First-principles data

Task: estimate the r2SCAN molecular dynamics result for a PKA on the F sublattice of AlF3 (α-AlF3, 2-fold coordinated by Al, 176-atom supercell at 0 K, recoil along [-0.58 -0.37 0.94 1], 82° from the nearest bond direction, impact parameter 0.9 Å to the F atom 2.8 Å ahead) (remark: not checked against measurements).
Answer: threshold displacement energy (for any lasting damage) 18.0 eV and threshold displacement energy (for a Frenkel pair, not necessarily of the struck atom) 18.0 eV